Computed values

N vacancy near the interface of a SiO2 layer on top of Si3N4, within a-Si3N4, 0.3 Å beyond interface 2, first shell of 3 Si / DFT-r2SCAN (remark: one site in one model; the same calculation in HSE06 missed its lab check) / transition level above valence band of amorphous Si3N4 (+1/-1) 2.03 eV